Calculated properties

Within BLYP, the neutral point defect In<sub>Ga</sub> (next to 1 As and 3 P) in Ga<sub>2</sub>In<sub>4</sub>P<sub>3</sub>As<sub>3</sub> (Pm, no. 6) (relative to the pure elements, supercell of 24 atoms) (remark: doubtful: it includes the strain energy of another functional's geometry) is found to have a defect formation enthalpy ΔH<sub>f</sub> of 0.52 eV. The neutral point defect Ni<sub>Rh</sub> in NiRh<sub>4</sub> (I4/m, no. 87) (rhodium-rich, 30 atoms/cell) was studied in DFT-PBEsol, where its defect formation enthalpy ΔH<sub>f</sub> equals 0.04 eV. Within r2SCAN+rVV10, the neutral point defect v<sub>Ag</sub> in CuAgCo<sub>2</sub> (I4/mmm, no. 139) (relative to the pure elements, supercell of 36 atoms) is found to have a defect formation enthalpy ΔH<sub>f</sub> of 1.08 eV. Within SevenNet-l3i5 (machine-learned potential), the neutral point defect v<sub>La</sub> in RuMnLaP<sub>2</sub> (I-4m2, no. 119) (relative to the pure elements, supercell of 25 atoms) is found to have a defect formation enthalpy ΔH<sub>f</sub> of 3.13 eV. The neutral point defect Bi<sub>Mg</sub> (site 3 of 5) in BiInMg<sub>14</sub> (P4/mmm, no. 123) (relative to the pure elements, supercell of 32 atoms) was studied in r2SCAN+D3(BJ) (remark: doubtful: it includes the strain energy of another functional's geometry), where its defect formation enthalpy ΔH<sub>f</sub> equals 0.27 eV. Within DFT (r2SCAN), the neutral point defect v<sub>Cr</sub> (site 2 of 4) in GaCr<sub>8</sub>Ta<sub>3</sub> (P3m1, no. 156) (relative to the pure elements, supercell of 36 atoms) is found to have a defect formation enthalpy ΔH<sub>f</sub> of 2.15 eV. Within DFT (LDA), the neutral point defect Zn<sub>Pt</sub> in ZnCuPt<sub>2</sub> (P4/mmm, no. 123) (relative to the pure elements, supercell of 32 atoms) is found to have a defect formation enthalpy ΔH<sub>f</sub> of -0.18 eV. The neutral point defect v<sub>Zr</sub> in Pd<sub>5</sub>ZrAs (P4/mmm, no. 123) (relative to the pure elements, supercell of 28 atoms) was studied in DFT (r2SCAN), where its defect formation enthalpy ΔH<sub>f</sub> equals 3.29 eV. Within DFT-PBEsol, the neutral point defect v<sub>Cu</sub> (site 4 of 5) in Cu<sub>5</sub>AgNi (I4mm, no. 107) (relative to the pure elements, supercell of 35 atoms) is found to have a defect formation enthalpy ΔH<sub>f</sub> of 1.06 eV. A neutral Pt-on-Ti antisite in TiPt2S2Se4 (P-3m1) (36-atom cell, from the pure elements) was studied in BEEF-vdW (remark: doubtful: it relaxed to a cell whose proportions differ from the given one's by over 8%), where its defect formation enthalpy ΔH<sub>f</sub> equals 3.44 eV. Within MS0, the neutral point defect v<sub>Sn</sub> in SnSSe (C2, no. 5) (relative to the pure elements, supercell of 36 atoms) (remark: doubtful: it includes the strain energy of another functional's geometry) is found to have a defect formation enthalpy ΔH<sub>f</sub> of 2.22 eV. Within r2SCAN+rVV10, the neutral point defect v<sub>Au</sub> in Zn<sub>4</sub>Cu<sub>2</sub>AuNi (R-3m, no. 166) (relative to the pure elements, supercell of 32 atoms) is found to have a defect formation enthalpy ΔH<sub>f</sub> of 0.75 eV.